Computed values

an isolated slab with 5 metal-atom layers built from bulk Fm-3m ZrO₂ in the (111) orientation (HF adsorbed on both faces, 1 per 45 Å² on each) was studied in r2SCAN+rVV10 (remark: not checked against measurements; the film left that phase as it relaxed, and what it became depends on the search; the bare film was held to its symmetry), where its E_ads per HF on the clean slab (negative if exothermic) equals -2.622 eV.
a free-standing (100) slab of antipolar orthorhombic (Pbca) HfO₂ with 6 cation layers (indexing cell 10.0 Å × 5.2 Å × 5.0 Å, H₂O uptake of 3 per 26 Å² per side) was studied in r2SCAN on r2SCAN+rVV10 geometries (remark: the same calculation in r2SCAN+rVV10 missed its lab check; the bare film is only metastable), where its E_ads per H₂O on the clean slab (negative if exothermic) equals -1.417 eV.
Within PBEsol on r2SCAN+rVV10 geometries, a slab model of the tetragonal Hf₀.₅Zr₀.₅O₂ (100) surface (P42/nmc, free-standing, 8 cation layers) (planes indexed in a 3.6 × 3.6 × 5.2 Å lattice, alternating hafnium and zirconium planes, oxygen adatoms bound as peroxide at 1 per 37 Å² on each face) (remark: not checked against measurements; the bare film is only metastable; it may have no barrier to the lower form; only metastable) is found to have a chemisorption energy per O from O₂ as a peroxo species on the bare film (negative when favoured) of -0.116 eV.